compound & space group & case & method & volume [Å³ per atom] \\
\hline
Rh4NiRuAl6 & I4/mmm & - & PET-OMat-S (machine-learned potential) & 13.3 \\
Ba2CuAu & P63/mmc & uniaxial strain ∥ [1-100]: +1.5% & r2SCAN+D4 & 38.0 \\
TiNbCu6 & P4/mmm & - & DFT-HSE06 & 13.1 \\
Si5C & I-4m2 & at 5 gigapascals & GFN1-xTB (tight binding) & 17.2 \\
YAuSe2 & C2/m & - & DFT-r2SCAN & 30.3 \\
Ba5In & P4/mmm & +1.2% biaxial strain in the (100) plane & DFT-HSE06 & 59.5 \\
Ta4Pt & Fmmm & - & DFT-PBEsol & 17.1 \\
Ti8CN & Fm-3m & - & DFT-r2SCAN & 14.7 \\
La2Ti2GeO9 & C2/m & - & r2SCAN+D3(BJ)-ATM & 12.7 \\
Al2BPAs2 & P3m1 & at 12 gigapascals & DFT-r2SCAN & 17.1 \\
RbNaCdSnCl6 & R3 & - & DFT-r2SCAN & 28.8 \\
MgCd3HgSe5 & R3m & - & DFT (LDA) & 27.3 \\
In2Al3As3P2 & R3m & - & PET-OMat-S (machine-learned potential) & 24.6 \\
Pd2AgSn2 & P-3m1 & - & optB88-vdW & 21.1 \\
Hf2ZrIr6Pt3 & C2/m & - & DFT-r2SCAN & 15.6 \\
SnPb2Si5 & Cm & - & DFT-r2SCAN & 26.3 \\